DFT results

Formula, Symmetry, System, Theory, Result
monoclinic ordered W0.5Mo0.5Se1.75Te0.25, "Pm, No. 6", +1% biaxial strain in the (001) plane, GFN1-xTB (tight binding), average volume per atom 19.7 Å^3/atom
cubic RuVSi, "F-43m, No. 216", -, DFT (LDA), lowest zone-center optical phonon frequency (negative if imaginary) 210.3 1/cm